{"compound": "4H-SiC", "space_group": "P63mc", "system": "F on C's site next to a vacancy of Si, 4H polytype, charge +1, spin 1, on the hexagonal site of Si and the quasi-cubic site of C, about Cs symmetry, nucleus: C with 3 Si at 1.83 Å, with the most spin, mean of 3 alike", "method": "DD-PBE0 on HSE06 geometries", "isotropic ¹³C hyperfine coupling a [MHz]": 63.1, "axial ¹³C hyperfine coupling b (A∥ = a + 2b) [MHz]": 22.6, "net spin on the atom (in its Voronoi cell) [electrons]": 0.520}
{"compound": "cubic diamond (carbon)", "system": "chlorine substitutional (ClC), charge -2, spin 1/2, about Cs symmetry, nucleus: C with 4 C at 1.54 to 1.56 Å, 2.55 Å from the atom with the most spin, mean of 2 alike", "method": "PBEsol on HSE06 geometries", "isotropic ¹³C hyperfine coupling a [MHz]": 8.50, "axial ¹³C hyperfine coupling b (A∥ = a + 2b) [MHz]": 0.86, "net spin on the atom (in its Voronoi cell) [electrons]": 0.008}